crystal  symmetry  system  method  remark  result
VMnCo4Si2(11-20)  R-3m  slab: large  r²SCAN  -  adsorption energy of Cl by r2SCAN -1.98 eV; adsorption energy of OH by r2SCAN -1.15 eV; adsorption energy of Cl less that of OH by r2SCAN -0.825 eV
Zr2Be2In(01-12)  P-3m1  -  r²SCAN  perhaps lowered by a distortion  surface energy 0.23 J/m2